Calculated properties

Q: What does rev-vdW-DF2 give for an ordered monolayer of the thiol C6HF5S (R-SH → RS* + H*, R = pentafluorophenyl, H* on a surface anion) on bare rutile TiO2(110) (3.49 molecules per nm², 2 per cell) (remark: this kind of calculation missed its lab check; sensitive to the slab's thickness; not every molecule is bonded to the surface; protons moved, so the layer isn't quite the equation's product)?
A: The monolayer thickness (from the uncoated surface's top atom to the molecules', not counting H) is 6.4 Å.